DFT results

r2SCAN run on BiCdO2Cl [P21/m] finished: atomization energy per atom = 3.42 eV/atom